Simulation summary

Q: What does HISS give for Al2In2N2PAs [Pmm2] (+2% biaxial strain in the (100) plane)?
A: The density of states N(E) averaged over approximately E_F ± 0.2 eV is 0.033 states/eV per atom, the strain energy per atom is 9.121 meV per atom and the mean in-plane stress (negative in compression) is 4.159 GPa.

Q: What does PBEsol give for CsCl-type InPd (under biaxial strain of +2% in the (111) plane)?
A: The density of states N(E) averaged over approximately E_F ± 0.2 eV is 0.365 states/eV per atom, the mean Fermi speed is 9.683 10⁵ m/s, the strain energy per atom is 8.139 meV per atom and the mean in-plane stress (negative in compression) is 4.086 GPa.

Task: estimate the PBEsol result for K2HfH6 [P-62m].
Answer: C13 12.26 GPa, C33 123.4 GPa, C44 18.90 GPa, Poisson's ratio from the Hill-averaged bulk and shear moduli 0.238, isotropic aggregate V_P 4.285 km s⁻¹ and shear sound speed (polycrystalline) 2.511 km s⁻¹

Q: What does r²SCAN+SOC give for trigonal ZnHg2PbTe4 [No. 156]?
A: The atomic volume is 36 Å³/atom.

Task: estimate the optB88-vdW result for MgCd3Te3Se [Pm] (remark: doubtful: it includes the strain energy of another functional's geometry).
Answer: formation energy -0.6 eV per atom

Q: What does PET-OMAD-S (machine-learned potential) give for tetragonal Al3PdAg3 [No. 107]?
A: The atomic volume is 16 Å³/atom.

Q: What does r²SCAN+D3(BJ) give for tetragonal Na2BF5 [No. 141]?
A: The computed bandgap energy is 7.3 eV.

Q: What does PET-OMat-S (machine-learned potential) give for rhombohedral ZnK2RbCsSb2 [No. 160]?
A: The bulk modulus B is 10 GPa.

Q: What does MACE-MPA-0+D3(BJ) (machine-learned potential) give for tetragonal Zn3CaO4 [No. 115]?
A: The atomic volume is 13 Å³/atom.

Task: estimate the optB86b-vdW result for tetragonal ZnMnSe2 [No. 115] (remark: not the ground state).
Answer: formation energy -0.4 eV per atom

Task: estimate the r²SCAN+D3(BJ) result for trigonal Ti3WSSe7 [No. 156] (remark: without LO-TO splitting).
Answer: ω_max(Γ) 374 cm-1

Task: estimate the mBJ result for LaGeNO2 [Imma] (remark: doubtful).
Answer: orientationally averaged effective hole mass (harmonic average) 1.345 m_0

Task: estimate the PET-OMAD-S (machine-learned potential) result for rhombohedral CdLiSeCl [No. 160].
Answer: modulus of rigidity (Hill average) 7.81 GPa, aggregate Young's modulus Y (VRH) 21.54 GPa, C11 51.53 GPa, C12 29.09 GPa, C13 19.60 GPa and C33 36.39 GPa

Q: What does HSE06 give for cubic AlNiRuTi [No. 216]?
A: The lowest zone-center optical phonon frequency (negative if imaginary) is 200.5 cm-1.

Q: What does r2SCAN give for hexagonal Ta6Ge2P [No. 189]?
A: The mass density is 14.28 g/cc, the mean NN distance is 2.612 angstrom, the cell length a is 7.109 angstrom, the cell length c is 3.353 angstrom and the d_avg (Ta site to first-shell neighbours) is 2.893 angstrom.

Task: estimate the LDA+SOC result for tetragonal Ru3WMo4 [No. 139] (keeping the Ta4WRu3 lattice).
Answer: computed bandgap energy 0.0 eV